We ran DFT (PBEsol) on Sc₃FeGa₃Sn₂ (P6̄2m) and found that its DOS within ~0.2 eV of E_F is 0.341 states/eV per atom, its Voigt–Reuss–Hill shear modulus is 47.34 GPa, its polycrystalline Young's modulus (Hill) is 119.9 GPa, its c11 is 129.5 GPa, its c12 is 63.06 GPa and its c13 is 57.43 GPa.
We ran rMS-RPBEl on a (100)-oriented TaRhNiCu surface (I4̄m2) (7.6 Å thin film) and found that its DOS within ~0.2 eV of E_F is 0.849 states/eV per atom.
When MnCo4 (I4/m) is calculated with r2SCAN+SOC, the DOS within ~0.2 eV of E_F is 0.667 states/eV per atom, the largest local magnetic moment (spin contribution) is 3.496 μB and the maximum absolute m_orb over all atomic sites is 0.073 μB.
When Zr₂TiN (Immm) is calculated with DFT (PBEsol), the DOS within ~0.2 eV of E_F is 0.763 states/eV per atom, the mean carrier speed at the Fermi energy is 2.924 10⁵ m/s, the Voigt–Reuss–Hill shear modulus is 70.39 GPa, the polycrystalline Young's modulus (Hill) is 182.4 GPa, the isotropic Poisson ratio (VRH) is 0.295 and the polycrystalline P-wave velocity is 6.272 km s⁻¹.
When a (110)-oriented MgLaCuZn surface (F4̄3m) (4.9 Å thin film) is calculated with r2SCAN+D4+SOC, the DOS within ~0.2 eV of E_F is 0.636 states/eV per atom.
We ran DFT-LDA on a (001)-oriented RuPd₂NiGe₂ surface (P4₂/nmc) (12.7 Å thin film) and found that its DOS within ~0.2 eV of E_F is 0.958 states/eV per atom.
When the (110) surface of VNiGe (Pnma) (7.7 Å film) is calculated with r2SCAN+rVV10, the DOS within ~0.2 eV of E_F is 0.875 states/eV per atom.
When a (110)-oriented Ta₅W₃ surface (P4/mmm) (11.4 Å thin film) is calculated with optB88-vdW, the DOS within ~0.2 eV of E_F is 0.885 states/eV per atom.